PBE+D3(BJ) run on cubic Li3Ag in No. 225, neutral point defect H_i, 32-site supercell, μ_Ag at the Ag-rich limit (remark: doubtful: it includes the strain energy of another functional's geometry) finished: defect formation energy = -0.30 eV
GGA-PBEsol run on Fe2Ni in Cmme, (110) surface, 4.6 Å film (remark: doubtful) finished: degree of spin polarisation around E_F = -52.33 %
GGA-PBEsol run on rhombohedral GaBSb2 in No. 160, neutral point defect Sb_B, 28-site supercell finished: average outward breathing displacement of the defect's nearest neighbours = 0.496 Å, maximum host-atom displacement = 0.581 Å
BLYP run on hexagonal SrGa2 in No. 191, neutral point defect V_Ga, 24-site supercell, μ_Ga at the Ga-rich limit (remark: doubtful: it includes the strain energy of another functional's geometry) finished: defect formation energy = 1.21 eV
GGA-PBE run on L12 Pt3Mn, (111) surface plane, 9.1 Å thick layer finished: work function Φ = 5.18 eV
HSE run on Al2NP in P3m1, (11-20) surface, 3.5 Å film finished: calculated bandgap energy = 3.55 eV
PW91 run on rhombohedral InGaS3 in No. 161, (11-20) surface plane, 6.4 Å thick layer finished: CBM depth below vacuum = 5.03 eV
r²SCAN run on rock-salt AgCl in No. 225, (001) surface plane, 10.9 Å thick layer finished: average nearest-neighbor distance ⟨d_NN⟩ = 2.742 Å, slab thickness between the outermost nuclei = 8.494 Å, shortest interatomic distance d_min = 2.714 Å
GGA-PBEsol run on RhCo in P63/mmc, (10-10) surface, 6.8 Å film finished: density of electronic states g(E) within roughly 0.2 eV on either side of the Fermi level = 1.572 states/eV per atom, degree of spin polarisation around E_F = -29.84 %, highest spin moment of any atom = 1.907 μ_B
GGA-PBEsol run on tetragonal ZrO2 in No. 137, (100) surface plane, 5.4 Å thick layer finished: calculated bandgap energy = 2.56 eV; vs experimental value: bulk ZrO2 (tetragonal, P42/nmc): band gap = 5.8 eV
GGA-PBE run on hexagonal RuCoSi in No. 189 finished: density of electronic states g(E) within roughly 0.4 eV on either side of the Fermi level = 1.066 states/eV per atom, degree of spin polarisation around E_F = -41.78 %, highest spin moment of any atom = 1.299 μ_B
LDA run on Sr3SeTe2 in P-6m2, neutral Se vacancy, 24-atom cell finished: calculated maximum gap around the Fermi energy = 1.288 eV, calculated highest occupied to lowest unoccupied eigenvalue gap = 0.040 eV